Simulation summary

compound  symmetry  theory  harmonic mean of the directional hole effective masses [m0]  Voigt–Reuss–Hill shear modulus [GPa]  Hill-averaged Young's modulus [GPa]  second-order elastic constant C11 [GPa]  second-order elastic constant C12 [GPa]
trigonal GeI₆RbSb  P312  GGA-PBEsol  3.796  3.29  8.77  20.10  11.14